| Compound | Symmetry | System | Functional | Remark | Result |
|---|---|---|---|---|---|
| w-AlN | - | Y substitutional on Al, charge 0, atom: N with 4 Al at 1.92 to 1.95 Å and 1 Y at 2.92 Å, 2.9 Å from the defect | DFT (r2SCAN) | - | ground-state q_Bader(N) -2.40 e; shift in the QTAIM atomic charge of N from its value in the defect-free crystal 0.00 e |
| InGaZnO4 | P2/m | Li–N complex (Li(Zn)–N(O)), Ga and Zn ordered in rows, charge +1, spin 1/2, on the O site with 2 Ga and 2 Zn at a mean 2.03 Å, about C1 symmetry, nucleus: Ga with 4 O at 1.87 to 2.06 Å and 1 N at 2.10 Å, 2.1 Å from the atom with the most spin | hybrid DFT (HSE06) | this charge is never the stable one; the isotropic part lacks core polarization | gallium-69 contact hyperfine constant 4.02 MHz; ⁶⁹Ga anisotropic hyperfine parameter b (A∥ = a + 2b) 7.90 MHz |
| Hf | P6_3/mmc | H trapped at a vacancy | RPBE on rescaled r²SCAN geometries | not checked against measurements | log10 of the vacancy concentration per host atom required to trap 50% of the H at 100 °C -6.7; log10 of the vacancy concentration per host atom required to trap 50% of the H at 400 °C -3.8; log10 of the vacancy concentration per host atom required to trap 50% of the H at 800 °C -2.5 |
| Rh | Fm-3m | Nb on Rh's site at the 1/2⟨110⟩ 60° dislocation, b = 1/2⟨110⟩, line direction ⟨110⟩, slip plane (111), defect spacing of 8.0 Å along the line | r²SCAN on PBEsol geometries | this method missed its lab check in other metals | dislocation binding energy Eb (Eb > 0 means attraction) 0.42 eV |
| α-quartz SiO2(0001) with 9.7 geminal silanols per nm² | - | N atom (in C8H26N4Sn; bonded to H, 2 C and Sn) of reacted Sn(NMe2)4 (turned into C8H26N4Sn (with H2 from the slab, on O)), coverage 0.70 per nm² | PBEsol ΔSCF on r²SCAN+rVV10 geometries | its lab check passed, but had no case like this; other products may be lower | N 1s BE (vs. E_vac of the adsorbate-free surface, one-point calibration to experiment) 406.27 eV |
| O-deficient t-Hf0.5Zr0.5O2 (P42/nmc) with 3.12% of O sites vacant and uncompensated | - | epitaxial constraint: polar phase (001), biaxial strain 0%, orientation of lowest energy for this phase, 1 SQS, Hf16Zr16O62 | r²SCAN+rVV10 | not checked against measurements | ε∞ (mean) 5.32 |
| the reaction Mo((CH3)3CN)2(N(CH3)2)* → Mo((CH3)3CN)2* + N(CH3)2* on Si-terminated tetragonal MoSi2(112) | - | - | r²SCAN+rVV10//rev-vdW-DF2 | this method puts whole depositions too far uphill | energy of reaction with all species adsorbed separately -0.84 eV |
| Sr2Cu6P5 | I4/mmm | r2SCAN structure | DFT (PBEsol) | - | average Fermi velocity 5.87 ×10⁵ m/s |
| indium gallium oxide (amorphous, 1 In per 1 Ga) | - | Ga atom (bonded to 4 O; 2.83 Å from the defect) at an O vacancy holding one H (charge +1; as H on metal; the missing O was bonded to 1 In and 2 Ga; nearest metals Ga at 1.8 Å, Ga at 2.2 Å, In at 2.5 Å, Ga at 2.8 Å and In at 3.6 Å) | HSE06 on r²SCAN geometries | such values missed their lab check; a learned potential made the glass | ⁷¹Ga C_Q 31.1 MHz |
| Li2In | Cmcm | DFT-r2SCAN optimised structure, c0 < a0 < b0 | hybrid DFT (HSE06) | - | average Fermi velocity 10.2 ×10⁵ m/s |
| ZnSe | F-43m | Ga on Zn's site at the coherent twin boundary on (111), ortho-twin, in the +1 charge state | HSE06 on r²SCAN geometries | not checked against measurements | dopant segregation energy at the site closest to the fault plane, taken from the side of the polar fault with the lower dopant energy, negative values meaning segregation is favored 0.008 eV; minimum segregation energy over sites near the planar fault, for the side of the polar fault on which the defect has the lower energy, negative if bound to the fault -0.003 eV |
| the gas-phase dissociation Bi(OMe)3 → Bi(OMe)2 + OCH3 | - | - | r²SCAN-D4//ωB97X-D3(BJ) | not checked against measurements | BDE at 0 K 2.61 eV |